First-principles data

Crystal & Space group & Case & Functional & Remark & Result \\
\hline
CaLaRu2Sn2 & P4mm & - & DFT-r2SCAN & - & V/N 24.5 A^3/atom \\
Mg4STe3 & Cm & - & TASK & - & m$_e$* 0.41 m_e \\
SrCaIr4Ge4 & Cmmm & - & r²SCAN+SOC & - & V/N 18.4 A^3/atom \\
VCo$_2$Zn & #123 & shear strain of +3% between the [110] and [001] directions & OFR2 & - & calculated band gap 0.00 eV \\
Al$_3$B$_2$As$_5$ & #160 & +2.4% biaxial (10$\bar{1}$0) strain at constant perpendicular cell length & r²SCANh & - & calculated band gap 1.17 eV \\
HfNiCuIn & #216 & - & PET-OMat-S (machine-learned potential) & - & ΔH$_f$ -0.31 eV per atom \\
PbGeSnSSe2 & Amm2 & - & DFT-HSE06 & doubtful: it includes the strain energy of another functional's geometry & mixing enthalpy with respect to I4mm Pb$_2$SnSSe$_2$ and I4mm Ge$_2$SnSSe$_2$ 18.62 meV atom⁻¹ \\
BaPb$_2$Te$_3$ & #164 & in the BaSn$_2$Te$_3$ lattice & PET-OMAD-S (machine-learned potential) & without LO-TO splitting & highest Γ-point phonon frequency 126 1/cm \\
WMo2Se2Te4 & P-6m2 & -3% biaxial strain in the (0001) plane & r²SCAN+rVV10 & - & energy relative to the unstrained structure 26.02 meV atom⁻¹; mean in-plane stress (negative in compression) -5.924 GPa \\
NaAuZn2Sn & I4mm & - & DFT-HSE06 & - & calculated band gap 0.00 eV \\
K$_2$SiF$_2$Cl$_4$ & #12 & - & WC & - & V/N 22.4 A^3/atom \\
magnesium carbodiimide & #166 & [11$\bar{2}$0] axis strained uniaxially by -2% & DFT-PBEsol & - & lowest optical phonon frequency at Γ (imaginary shown as negative) 253.8 1/cm; lattice thermal conductivity at 300 K, averaged over x, y and z 25.21 W/(m·K); lattice contribution to the thermal conductivity normal to the c axis at 300 K 23.81 W/(m·K); κ$_l$,avg (300 K, no isotope scattering) 25.99 W/(m·K) \\
sulfurous anhydride & #19 & - & HSE06+BSE & - & E$_b$ (lowest direct exciton) 3.613 eV; spectral position of the lowest-energy bright exciton 3.309 eV \\
PbCd$_3$S$_4$ & #8 & - & DFT (LDA) & - & calculated lowest direct bandgap 1.748 eV \\
Ca$_2$Zn$_3$S$_4$Se & #119 & - & DFT-HSE06 & without LO-TO splitting & highest Γ-point phonon frequency 352 1/cm \\
SrZn$_2$AlSi & #44 & - & DFT-PBEsol & - & ΔH$_f$ -0.34 eV per atom \\
BaPdZn$_2$ & #166 & - & DFT-PBEsol & - & ΔH$_f$ -0.41 eV per atom \\
ordered PtS$_{1.5}$Te$_{0.5}$ & #156 & - & HSE06+D3(BJ) & doubtful: it relaxed to a cell whose proportions differ from the given one's by over 8% & near-Fermi-level density of states (DOS, window half-width ≈ 0.2 eV) 0.090 states/eV per atom \\
Na2Pt3Se4 & Fmmm & - & DFT-PBEsol & without LO-TO splitting & highest Γ-point phonon frequency 239 1/cm \\
BaCu$_2$O$_2$ & #141 & - & r²SCAN+D3(BJ) & - & calculated band gap 1.59 eV \\
Cr$_3$Al & #225 & in the Co$_3$Al lattice & DFT-r2SCAN & doubtful & mean nearest-neighbour (NN) spacing 2.449 Å; mean distance between the chromium site and the 8 closest atoms 2.449 Å \\
TaNbGe & Fmmm & - & DFT-PBEsol & - & near-Fermi-level density of states (DOS, window half-width ≈ 0.2 eV) 0.635 states/eV per atom; orientationally averaged unscreened plasma frequency 3.284 eV; ⟨ρλ⟩ (orientational average) 16.48 10⁻¹⁶ Ω m² \\
ordered Sc$_{0.25}$Ga$_{0.25}$Al$_{0.5}$N & #25 & -1% isotropic strain within the (001) plane & r²SCAN+rVV10 & - & calculated band gap 3.03 eV \\
ScCo$_2$CSi & #42 & - & DFT-r2SCAN & - & V/N 11.0 A^3/atom \\
TiWCoCu & #47 & [001] axis strained uniaxially by -1% & DFT-PBEsol & - & V/N 12.9 A^3/atom \\
ordered ZnS$_{0.25}$Se$_{0.5}$Te$_{0.25}$ & #25 & shear strain of +2.4% between the [100] and [010] directions & Stillinger-Weber (force field) & - & lowest optical phonon frequency at Γ (imaginary shown as negative) 68.59 1/cm \\
LaAu$_2$Pb$_2$ & #139 & - & HSEsol & - & V/N 25.7 A^3/atom \\
Sc$_2$N & #186 & +1.2% isotropic strain within the (11$\bar{2}$0) plane & OFR2 & - & near-Fermi-level density of states (DOS, window half-width ≈ 0.2 eV) 0.747 states/eV per atom; energy relative to the unstrained structure 2.862 meV atom⁻¹; mean in-plane stress (negative in compression) 2.688 GPa \\
CdHg3ZnS5 & R3m & at 1 GPa & BEEF-vdW & - & V/N 25.5 A^3/atom \\
BaTiMnSb2O & Pmmm & - & AM05+SOC & - & near-Fermi-level density of states (DOS, window half-width ≈ 0.2 eV) 0.512 states/eV per atom; maximum site-projected spin moment 3.413 Bohr magnetons; largest magnitude of the atomic orbital moment μ$_L$ 0.050 Bohr magnetons \\
Ti3Mo2Al & P4/mmm & - & BEEF-vdW & - & V/N 16.1 A^3/atom \\
MgTaAu$_2$ & #47 & in the MgTaIr$_2$ lattice & DFT-PBEsol & - & mean nearest-neighbour (NN) spacing 2.715 Å; mean distance between the gold site and the 12 closest atoms 2.808 Å \\